DFT results

A (10-11)-oriented surface of Ni2Y2Se (R-3m) (13.4-Å-thick slab) was studied in r2SCAN+rVV10, where its magnetic moment per atom equals 0.08 μB/atom.
A (111)-oriented surface of Pt6Cr2B (Fm-3m) (18.4-Å-thick slab) was studied in MS-PBEl, where its magnetic moment per atom equals 0.77 μB/atom.
A (101) film of ZrTiAg (about 10 Å thick, with Li for the outermost Ag) was studied in hybrid DFT (HSE06), where its magnetic moment per atom equals 0.18 μB/atom.
Within DFT (r2SCAN), D03 CoFe3 is found to have a magnetic moment per atom of 2.45 μB/atom. When CoFe3 (phase not stated) is measured, the saturation moment per atom is 2.5 μB (approximate peak value of Fe-Co alloys near this composition).
A (100)-oriented surface of Ni2CoMn (I4/mmm) (6.9-Å-thick slab) was studied in hybrid DFT (HSE06), where its magnetic moment per atom equals 1.85 μB/atom.
Within hybrid DFT (HSE06), Np3ThO4Se4 (I4mm) is found to have a magnetic moment per atom of 0.75 μB/atom.
Within WC, Fe3Pd5 (Cmmm) is found to have a magnetic moment per atom of 1.36 μB/atom.
Within DD-r2SCANH, MnTi2Ba3O9 (P-3m1) is found to have a magnetic moment per atom of 0.20 μB/atom.
Within DFT (r2SCAN), a (11-20)-oriented surface of NiPdFeMn (P3m1) (3.8-Å-thick slab) is found to have a magnetic moment per atom of 2.10 μB/atom.
A (100)-oriented surface of Fe2YBSi (I4mm) (7.4-Å-thick slab) was studied in hybrid DFT (HSE06), where its magnetic moment per atom equals 0.99 μB/atom.
Within DFT (PBEsol), CoGdBC (Cc) is found to have a magnetic moment per atom of 1.73 μB/atom.
A (11-20)-oriented surface of CoFe5Mn2 (P-6m2) (3.7-Å-thick slab) was studied in hybrid DFT (HSE06) (remark: doubtful: the cells may differ in a second way, such as a distortion that only some of them made, so their differences needn't come from the stated change), where its magnetic moment per atom equals 2.90 μB/atom.
A (001)-oriented surface of scheelite VTmO4 (5.5-Å-thick slab) was studied in N12, where its magnetic moment per atom equals 0.33 μB/atom.
Within SCAN+rVV10, IrCs2Cl4IBr (I4mm) is found to have a magnetic moment per atom of 0.11 μB/atom.
Within OFR2, Ga2RuFeIn2 (Amm2) is found to have a magnetic moment per atom of 0.23 μB/atom.
Within DFT (r2SCAN), a sheet of AgCrP2S6 (P2/c) (1 layer) (remark: not the ground state) is found to have a magnetic moment per atom of 0.30 μB/atom.
A (100)-oriented surface of Ni5Pt2Co2 (C2/m) (10.2-Å-thick slab) was studied in DFT (r2SCAN), where its magnetic moment per atom equals 0.97 μB/atom.
A (100)-oriented surface of Fe4ScP2 (P42/mnm) (10.2-Å-thick slab) was studied in HISS, where its magnetic moment per atom equals 1.55 μB/atom.
Within hybrid DFT (HSE06), a (010)-oriented film of NiCdF4 (~10 Å thick ({110} of the parent tetragonal lattice), outermost F replaced by Br) is found to have a magnetic moment per atom of 0.33 μB/atom.
The (100) surface of CaCo2Sn2 (I4/mmm) (4.2 Å film) was studied in DFT (PBEsol), where its magnetic moment per atom equals 0.34 μB/atom.
Within BLYP, a (11-20)-oriented surface of IrBaSbO6 (P312) (10.6-Å-thick slab) is found to have a magnetic moment per atom of 0.11 μB/atom.
A (100)-oriented surface of MnTlLi2Br6 (P-1) (20.8-Å-thick slab) was studied in DFT (PBEsol), where its magnetic moment per atom equals 0.40 μB/atom.
Within hybrid DFT (HSE06), a (010)-oriented surface of Cu2Ag2TeO6 (C2/m) (4.4-Å-thick slab) (remark: not the ground state) is found to have a magnetic moment per atom of 0.18 μB/atom.
A (010)-oriented surface of MnBiSe3 (P21/m) (12.7-Å-thick slab) was studied in DFT (LDA), where its magnetic moment per atom equals 0.59 μB/atom.
A (110)-oriented surface of SnRuMn2 (F-43m) (4.3-Å-thick slab) was studied in hybrid DFT (HSE06), where its magnetic moment per atom equals 2.23 μB/atom.
Within DFT (PBEsol), a (11-20)-oriented surface of NiCoFe2 (R3m) (7.4-Å-thick slab) is found to have a magnetic moment per atom of 1.93 μB/atom.
A (010)-oriented surface of WNiO4 (P2/c) (11.2-Å-thick slab) was studied in r2SCAN+rVV10 (remark: not the ground state), where its magnetic moment per atom equals 0.33 μB/atom.
Within HISS, Cr2TiS6 (C2/m) is found to have a magnetic moment per atom of 0.49 μB/atom.
The (110) surface of CrMnIrSi (F-43m) (8.2 Å film) was studied in DFT (PBEsol) (remark: doubtful), where its magnetic moment per atom equals 0.28 μB/atom.
Within hybrid DFT (HSE06), the (110) surface of MnRh2Al (Fm-3m) (6.3 Å film) is found to have a magnetic moment per atom of 1.26 μB/atom.
SrV3O8 (C2/m) was studied in r2SCAN+rVV10, where its magnetic moment per atom equals 0.08 μB/atom.
BaEu3H4Cl4 (I4mm) was studied in DFT (r2SCAN), where its magnetic moment per atom equals 1.75 μB/atom.